Computed values

BaPt2In in P63/mmc, (11-20) surface, 11.6 Å film by optPBE-vdW → calculated band gap 0.00 eV
orthorhombic La5Ni2Sb in Fmmm, antimony-site tin (SnSb), 1 in every 4 substituted by HSE → density of states within about 0.4 eV of the Fermi level 0.869 states/eV per atom
monoclinic Mg3Hg2SeTe4 in Cm by M05 → calculated band gap 2.43 eV
trigonal NaLi2LaP2(11-20) slab in P-3m1, 10.7 Å slab by BLYP+D3 → ionization potential 3.22 eV
monoclinic Fe3Co3NiPt in C2/m by AM05 → calculated band gap 0.00 eV
SrCrNiP2 in I-4m2 by PBEsol+DMFT → largest lasting moment of a d shell in the paramagnet 0.742 μB, largest instantaneous moment of a d shell 2.108 μB
hexagonal Zr3Rh2NiGa3(10-10) slab in P-62m, 12.3 Å slab by r²SCAN → work function 3.78 eV
SbSeCl, chlorine-site bromine (BrCl) in a sheet, 1 in every 12 substituted by GGA-PBEsol → substitution energy 0.17 eV
monoclinic FrRbK2Cl4 in P2/m by GGA-PBEsol → shear modulus (Hill average) 8.23 GPa, Young's modulus (Hill average) 21.20 GPa, Poisson's ratio (Hill average) 0.287, longitudinal speed of sound in a polycrystal 2.957 km/s, transverse speed of sound in a polycrystal 1.616 km/s, elastic Debye temperature 164.4 K
trigonal CaY2Te3(11-20) slab in P-3m1, 8.7 Å slab by GGA-PBEsol → work function 3.13 eV
RbScFeCl6 in P312, neutral Rb interstitial, 27-atom cell by WC → net spin moment of the cell 11 μB, largest spin moment on one atom 3.230 μB
monoclinic HfO2 in C2/m by LDA → calculated smallest direct gap 4.763 eV [observed: HfO2 (phase not stated): smallest direct gap = 5.9 eV]
orthorhombic SrCa5Zn6 in Cmmm by PET-OMat-S (machine-learned potential) → bulk modulus 29 GPa
MgYGaS4 in Imma by vdW-DF2 → median energy of the optical transitions 5.605 eV
cubic ZrRuFeSn(110) slab in F-43m, 4.4 Å slab by HSE → largest spin moment on one atom 2.796 μB
monoclinic Rb2HOBr(100) slab in P21/m, 13.1 Å slab by mTASK → ionization potential 3.99 eV